HSE06 hybrid DFT run on Ra₂LaMoO₆ (Fm3̄m), ε_biax = -0.5% in the (001) plane finished: electronic density of states near the Fermi level (within about 0.2 eV) = 0.322 states/eV per atom, strain-induced change in total energy = 0.728 meV/atom, average in-plane normal stress (+ tensile, − compressive) = -1.470 GPa
HSE06 hybrid DFT run on MgHg3O4 (I4/mmm) finished: computed bandgap energy = 0.00 eV
HSE06 hybrid DFT run on Ag₂HgGeS₂Te₂ (Fmm2) finished: E_form = -0.22 eV per atom
DFT (PBEsol) run on Sr₂YBiO₆ (C2/m) finished: transverse sound velocity v_t of the polycrystalline aggregate = 3.085 km s⁻¹, Debye temperature from elastic constants = 417.9 K
DFT (PBEsol) run on Hf₂GaBi₃ (P4̄m2) finished: bulk modulus K = 88 GPa
r2SCAN meta-GGA run on CsGaSe₂ (C2/c), at a pressure of 2 GPa finished: lowest optical-branch frequency at the BZ center (negative for an imaginary mode) = 35.43 1/cm, direction-averaged optical dielectric constant = 4.422, n_∞ (orientational average) = 2.103
HSE06 hybrid DFT run on Pt₄Sn (I4/m) finished: computed bandgap energy = 0.00 eV
HSE06 hybrid DFT run on BaSrPd₂Ag (C2) finished: electronic density of states near the Fermi level (within about 0.4 eV) = 0.307 states/eV per atom, largest normal-mode wavenumber at the simulation cell's Brillouin-zone center = 136.9 1/cm, alloy formation enthalpy from the Immm parent compounds Sr₂Pd₂Ag and Ba₂Pd₂Ag = 3.354 meV/atom
HSE06 hybrid DFT run on Cu2ZnSnS4 (I-42m), -1.5% uniaxial strain along [100] finished: computed lowest direct bandgap = 1.144 eV
HSE06 hybrid DFT run on MgY₂SnO₆ (R3̄) (remark: doubtful: it includes the strain energy of another functional's geometry) finished: E_form = -2.92 eV per atom
r2SCAN meta-GGA run on LiZnPO₄ (I4̄), -0.5% strain applied along the [100] axis finished: strain-induced change in total energy = 0.053 meV/atom, uniaxial stress (tension positive) = -0.284 GPa
optB88-vdW run on Y₂GeSi₂ (Immm) finished: atomic volume = 20.9 A^3/atom
AFQMC run on MgHgTe2 (P-4m2) finished: atomisation energy per atom = 2.359 eV per atom
r²SCAN+D3(BJ) run on CaMgPd₂O₆ (Amm2) (remark: doubtful) finished: directionally averaged hole effective mass (harmonic mean) = 2.364 m₀
HSE06 hybrid DFT run on Be₂Zn₂SeTe₃ (Cm) finished: computed bandgap energy = 2.47 eV
LDA (VWN) run on VTaNb (I4mm) finished: electronic density of states near the Fermi level (within about 0.2 eV) = 1.499 states/eV per atom, Fermi velocity averaged over the Fermi surface = 4.020 10⁵ m/s
DFT-LDA run on Al₂In₂BiAsSb₂ (Fmm2) (remark: doubtful: the gap is so narrow that the bands may be inverted) finished: electron effective mass = 0.02 m₀
r2SCAN meta-GGA run on TaNbBi₂O₁₀ (Amm2) finished: E_form = -1.70 eV per atom
r2SCAN meta-GGA run on NaSbS₂ (R3m) finished: electron effective mass = 0.25 m₀
PBEsol+SOC run on Nb₂MoZn (P4/mmm), -0.75% strain applied along the [110] axis (remark: doubtful) finished: Fermi velocity averaged over the Fermi surface = 3.969 10⁵ m/s
TM run on KRbNaBiF₆ (F4̄3m), keeping the KRbNaInF₆ lattice finished: computed bandgap energy = 4.97 eV
PET-MAD-S 1.6 (machine-learned potential) run on Ba₂ZnIn₃ (Cm) finished: Hill shear modulus = 23.14 GPa, aggregate Young's modulus Y (VRH) = 55.84 GPa, Poisson's ratio (Voigt–Reuss–Hill average) = 0.206, polycrystalline longitudinal sound velocity = 3.175 km s⁻¹, transverse sound velocity v_t of the polycrystalline aggregate = 1.931 km s⁻¹, Debye temperature from elastic constants = 203.2 K
rVV10 run on Ti₂Ta₂SeS (Imma) finished: atomic volume = 18.5 A^3/atom
DFT (PBEsol) run on K₄IBrCl₂F₄ (Amm2) finished: polycrystalline longitudinal sound velocity = 2.959 km s⁻¹, transverse sound velocity v_t of the polycrystalline aggregate = 1.200 km s⁻¹, Debye temperature from elastic constants = 141.0 K